compound & case & theory & remark & stable charge state throughout the Si band gap [e] \\
\hline
SiO2 on Si(001) & Si dangling bond (backed by three Si, a model of the Pb1 centre) with added Cl near the interface, 0.7 Å into the Si from interface 2 & HISS & one site in one model; shallow levels aren't counted; a lower structure may be missing & 0.00 \\